Computed values

| Compound | Space group | System | Functional | Result | experimental value |
|---|---|---|---|---|---|
| alpha-B | R3̄m | at 7.5 GPa | GGA-PBEsol | lowest optical phonon frequency at Γ (imaginary shown as negative) 488.1 1/cm; Tr(κ_L)/3 at 300 K 128.9 W/(m·K); in-plane (⊥ c) lattice thermal conductivity at 300 K 101.0 W/(m·K); lattice thermal conductivity in the c direction at 300 K 184.8 W/(m·K); κ_l,avg (300 K, no isotope scattering) 151.7 W/(m·K) | B (phase not stated) at ambient pressure: thermal conductivity 27 W/(m K) (crystalline); B (rhombohedral, R-3m) at ambient pressure: thermal conductivity 27 W/(m K) (298 K); B (β, R-3m) at ambient pressure: thermal conductivity 27.6 W/(m K) (300 K) |
| rock-salt CaO | - | +0.8% uniaxial strain along [111] | PBE0@PBE | theoretical VBM–CBM gap 6.35 eV | unstrained CaO (Fm-3m): band gap 7.03 eV |